r2SCAN+rVV10 gives Ag2CsS3SeV [P1, triclinic] a density of 4.45 g/cm³, an energy above competing phases of 69 meV/atom and a cohesive energy of 3.75 eV/atom.
DFT-r2SCAN gives CsGeRhS3Se [R-3, rhombohedral] a density of 4.03 g/cm³, an energy above competing phases of 40 meV/atom and a cohesive energy of 3.81 eV/atom.
DFT-r2SCAN predicts that NiSi [Immm, orthorhombic] has a density of 5.76 g/cm³, a cohesive energy of 5.08 eV/atom and a states at Fermi level of 0.363 per eV per atom. As measured, NiSi (B31 (MnP type), Pnma) has a density of 5.86 g/cm³.
DFT-r2SCAN gives HfOSe [P2_13, cubic] a density of 9.28 g/cm³, an energy above competing phases of 65 meV/atom and a cohesive energy of 6.52 eV/atom.
r2SCAN+rVV10 predicts that K2Li4SrGe24P24 [P4/m] has a density of 3.62 g/cm³, an energy above competing phases of 32 meV/atom and a cohesive energy of 3.71 eV/atom.
r2SCAN+U predicts that TlFe7Mo12O48 [P1] has a density of 3.70 g/cm³ and an energy above competing phases of 4 meV/atom.
DFT-r2SCAN predicts that HfO4Sn [Cmmm, orthorhombic] has a density of 8.09 g/cm³, an energy above competing phases of 26 meV/atom and a cohesive energy of 6.31 eV/atom.
DFT-r2SCAN gives CaGaS4Y4 [I4/m, tetragonal] a density of 4.36 g/cm³, an energy above competing phases of 84 meV/atom, a cohesive energy of 5.27 eV/atom and a states at Fermi level of 0.21 per eV per atom.
DFT-r2SCAN gives Mo5N15Ti11 [I4mm, tetragonal] a density of 6.63 g/cm³, an energy above competing phases of 34 meV/atom, a cohesive energy of 6.37 eV/atom and a states at Fermi level of 0.40 per eV per atom.
r2SCAN+rVV10 gives Cd3MgS4 [Pm-3m, cubic] a density of 5.21 g/cm³, an energy above competing phases of 49 meV/atom and a cohesive energy of 3.23 eV/atom.
r2SCAN+U predicts that Mg2O4V [I4_1/amd, tetragonal] has a density of 3.76 g/cm³ and an energy above competing phases of 43 meV/atom. When Mg2O4V (spinel, Fd-3m) is measured, the density is 3.66 g/cm³ (X-ray density).
DFT-r2SCAN gives GeScV [P4/nmm, tetragonal] a density of 5.48 g/cm³, an energy above competing phases of -7 meV/atom, a cohesive energy of 4.87 eV/atom and a states at Fermi level of 0.47 per eV per atom.
DFT-r2SCAN predicts that F3Y [Pm-3m, cubic] has a density of 2.94 g/cm³ and a cohesive energy of 6.06 eV/atom. As measured, F3Y (Pnma) has a cohesive energy of 6.14 eV per atom (heats of formation). As measured, F3Y (orthorhombic F3Y type, Pnma) has a density of 5.069 g/cm³ (X-ray density, X-ray diffraction).
DFT-r2SCAN gives Mg5O9V4 [P-31m, trigonal] a density of 4.53 g/cm³, an energy above competing phases of 26 meV/atom and a cohesive energy of 5.56 eV/atom.
DFT-r2SCAN predicts that Ir2NaSi2 [I4/mmm, tetragonal] has a density of 9.48 g/cm³, an energy above competing phases of -46 meV/atom, a cohesive energy of 5.60 eV/atom and a states at Fermi level of 0.45 per eV per atom.
DFT-r2SCAN predicts that Ti9Pt2C8 [I4/mmm] has a density of 7.24 g/cm³, an energy above competing phases of 28 meV/atom, a cohesive energy of 6.98 eV/atom and a states at Fermi level of 0.21 per eV per atom.